First-principles data

Hf5Zn (space group P4/mmm), (110) surface, 6.7 Å film by r²SCAN+D3(BJ) -> workfunction 4.14 eV
rhombohedral Ca1 Cu4 P2 (space group R-3m, no. 166) by DFT-r2SCAN -> mean density of states in a window of roughly ±0.4 eV centred on E$_F$ 0.178 states/eV per atom
cubic Ge6 Ir7 Y4 (space group Im-3m, no. 229), neutral Ge vacancy, 34-atom supercell, elemental reference states by DFT-HSE06 (remark: doubtful: it includes the strain energy of another functional's geometry) -> formation energy E$_f$ 3.62 eV
monoclinic Ge3 Hg4 S4 Si1 (space group Cm, no. 8) by DFT-PBEsol (remark: doubtful) -> lattice parameter a 10.54 Å